PBEsol on rescaled r2SCAN geometries run on Mo (#229), decohesion at a (100) layer of aluminum atoms substituting for molybdenum, aluminum sheet concentration 2.52/nm², equivalent to 1 in every 4 primitive planar cells, neutral supercell, split at an interlayer distance of 1.58 Å (remark: not checked against measurements; may be of another magnetic state) finished: rigid ΔW_sep per Al atom (doped minus pure crystal) = -1.50 eV, peak cohesive stress in unrelaxed cleavage, approximated by the stress at r2SCAN's peak-stress opening = 40.3 GPa, relative change in maximum cleavage stress with respect to the pristine crystal, estimated at the separation where the r²SCAN traction peaks = -4.4 %